Simulation summary

* monoclinic SnCu2Te2S (Cc): r²SCAN energy of mixing from Cu2SnS3 and Cu2SnTe3 in the Cc structure 19.79 meV/atom